Calculated properties

With DFT (r2SCAN), we obtain for ZnGaN₂ (space group P4̄m2, tetragonal) (remark: doubtful: the cell and its end members may not have kept one structure) an energy of mixing from ZnN and GaN in the F-43m structure of 13.85 meV/atom.